First-principles data

rev-vdW-DF2 gives CH3CHCHC(ads) on NbSi2(10-12) with Si termination a net charge of the adsorbed species by Bader analysis of -2.10 e, a ΔΦ_ads at an area of 1.53 nm² per adsorbate of -0.33 eV and a highest harmonic vibrational frequency of the adsorbate of 3007 1/cm.

rev-vdW-DF2 gives SiCl2CH2CHCH2 adsorbed on RhSi(011) (MnP type, b < a < c setting) with Si termination (remark: some starts fell apart, so it may be short-lived) a net charge of the adsorbed species by Bader analysis of -0.66 e, a ΔΦ_ads at an area of 1.58 nm² per adsorbate of -0.21 eV and a highest harmonic vibrational frequency of the adsorbate of 3055 1/cm.